- amorphous InGaZnO4 of low density (5.53 g/cm³), In atom (bonded to 5 O at 2.04 to 2.28 Å), defect-free, quenched sample 8: r²SCAN (remark: such values missed their lab check, which had only other elements; a learned potential made the glass) QCC C_Q for In-115 307 MHz, η (EFG) 0.49